Within transition-state theory on r2SCAN+rVV10, the reaction AlMe3 → AlMe2* + Me* (AlMe3 = trimethylaluminium) at a full inhibitor layer of bis(dimethylamino)dimethylsilane (bound by SiMe2(NMe2)2 → SiC4H12N* + C2H6N*; 1.3 per nm²) on W (110), bare (1.48 nm² cell, gas at 10 Pa) (remark: not checked against measurements; from a constrained structure, not a true saddle; the top may be a constrained point on the way into the layer; with estimated vibrations) is found to have a log10 of the first-order pre-exponential factor for reaction of the adsorbed species in s⁻¹ at 250 °C of 12.1 and a log10(k/s⁻¹) from the adsorbed state at 250 °C of 7.3.
The reaction Mo(MeCp)(CO)2(NO) → Mo(MeCp)(CO)2(NO)* (between the inhibitors; Mo(MeCp)(CO)2(NO) = dicarbonyl(methylcyclopentadienyl)(nitrosyl)molybdenum) at a full inhibitor layer of acetylacetone (enol) (bound by Hacac → C5H7O2* + ½ H2; 3.4 per nm²), less one molecule per cell, on bare TiN(100) (1.78 nm² cell, gas at 10 Pa) was studied in transition-state theory on r2SCAN+rVV10 (remark: not checked against measurements; from a constrained structure, not a true saddle; the top may be a constrained point on the way into the layer; with estimated vibrations), where its log10 of the first-order pre-exponential factor for reaction of the adsorbed species in s⁻¹ at 250 °C equals 11.1 and its log10(k/s⁻¹) from the adsorbed state at 250 °C equals 7.0.
Within transition-state theory on r2SCAN+rVV10, the reaction APTES → Si(OEt)2(C3H8N)* + OEt* (APTES = (3-aminopropyl)triethoxysilane) on Ru (0001), bare (1.01 nm² cell, gas at 10 Pa) (remark: this method missed its lab check on sticking probabilities; crowded by its periodic images) is found to have a log10 of the first-order pre-exponential factor for reaction of the adsorbed species in s⁻¹ at 250 °C of 10.8 and a log10(k/s⁻¹) from the adsorbed state at 250 °C of 10.6.
Within transition-state theory on r2SCAN+rVV10, the reaction [C4H4N]* + HfCp(NMe2)3 → NMe2* + [C4H4N]Hf(C5H5)(NMe2)2* (HfCp(NMe2)3 = (cyclopentadienyl)tris(dimethylamido)hafnium) at a full inhibitor layer of pyrrole (bound by pyrrole → C4H4N* + ½ H2; 4.0 per nm²) on Cu (111), bare (1.48 nm² cell, gas at 10 Pa) (remark: not checked against measurements; from a constrained structure, not a true saddle; with estimated vibrations) is found to have a log10 of the first-order pre-exponential factor for reaction of the adsorbed species in s⁻¹ at 250 °C of 12.7 and a log10(k/s⁻¹) from the adsorbed state at 250 °C of -4.4.
The reaction [C2H3O2]* + Hf(MeCp)2Me(OMe) → Me* + [C2H3O2]Hf(MeCp)2(OMe)* (Hf(MeCp)2Me(OMe) = methoxo(methyl)bis(methylcyclopentadienyl)hafnium) at a full inhibitor layer of acetic acid (bound by AcOH + OH* → C2H3O2* + H2O; 6.7 per nm²), less one molecule per cell, on amorphous HfO2 with 6.7 OH per nm² (1.19 nm² cell, gas at 10 Pa) was studied in transition-state theory on r2SCAN+rVV10 (remark: not checked against measurements; one patch of a glass that a learned potential made; with estimated vibrations), where its log10 of the first-order pre-exponential factor for reaction of the adsorbed species in s⁻¹ at 250 °C equals 10.8 and its log10(k/s⁻¹) from the adsorbed state at 250 °C equals -5.9.
Within transition-state theory on r2SCAN+rVV10, the reaction O-H* + RuCpEt(CO)2 → O-RuEt(CO)2* + CpH (RuCpEt(CO)2 = dicarbonyl(cyclopentadienyl)(ethyl)ruthenium) on amorphous SiO2 with 4.1 OH per 100 Å² of surface (1.45 nm² cell, gas at 10 Pa) (remark: this method missed its lab check on sticking probabilities; one patch of a glass that a learned potential made; the adsorbed and transition states count from slightly different forms of the surface; the reference surface relaxed to a lower form; the slab has a lower form; with estimated vibrations) is found to have a log10 of the first-order pre-exponential factor for reaction of the adsorbed species in s⁻¹ at 250 °C of 13.2 and a log10(k/s⁻¹) from the adsorbed state at 250 °C of -0.3.
The reaction N-H* + HfCp2Me2 → N-Hf(C5H5)2Me* + CH4 (HfCp2Me2 = bis(cyclopentadienyl)dimethylhafnium) at a full inhibitor layer of acetylacetone (enol) (bound by Hacac + NH2* → C5H7O2* + NH3; 3.4 per nm²) on amorphous Si3N4 with 4.3 NH2 and 4.3 NH per nm² (1.16 nm² cell, gas at 10 Pa) was studied in transition-state theory on r2SCAN+rVV10 (remark: not checked against measurements; from a constrained structure, not a true saddle; its edge-sharing tetrahedra may be unusually reactive; one patch of a glass that a learned potential made; the slab has a lower form; with estimated vibrations), where its log10 of the first-order pre-exponential factor for reaction of the adsorbed species in s⁻¹ at 250 °C equals 10.9 and its log10(k/s⁻¹) from the adsorbed state at 250 °C equals -66.5.
Within transition-state theory on r2SCAN+rVV10, the reaction PCl3 → PCl2* + Cl* on amorphous Al2O3 with 7.2 OH per 100 Å² of surface (1.11 nm² cell, gas at 10 Pa) (remark: this method missed its lab check on sticking probabilities; a lower path may exist; includes a surface proton's move; one patch of a glass that a learned potential made; the slab has a lower form; with estimated vibrations) is found to have a log10 of the first-order pre-exponential factor for reaction of the adsorbed species in s⁻¹ at 250 °C of 12.0 and a log10(k/s⁻¹) from the adsorbed state at 250 °C of 1.2.
The reaction SiMe3Cl → SiC3H9* + Cl* (SiMe3Cl = chlorotrimethylsilane) on bare Mo(110) (1.12 nm² cell, gas at 10 Pa) was studied in transition-state theory on r2SCAN+rVV10 (remark: this method missed its lab check on sticking probabilities; with estimated vibrations), where its log10 of the first-order pre-exponential factor for reaction of the adsorbed species in s⁻¹ at 250 °C equals 12.0 and its log10(k/s⁻¹) from the adsorbed state at 250 °C equals 8.6.
The reaction O-H* + Hf(MeCp)2Me(OMe) → O-Hf(MeCp)2(OMe)* + CH4 (Hf(MeCp)2Me(OMe) = methoxo(methyl)bis(methylcyclopentadienyl)hafnium) on native copper oxide modeled as Cu2O(100) with 5.6 bridging OH nm⁻² (1.43 nm² cell, gas at 10 Pa) was studied in transition-state theory on r2SCAN+rVV10 (remark: this method missed its lab check on sticking probabilities; with estimated vibrations), where its log10 of the first-order pre-exponential factor for reaction of the adsorbed species in s⁻¹ at 250 °C equals 12.1 and its log10(k/s⁻¹) from the adsorbed state at 250 °C equals 4.8.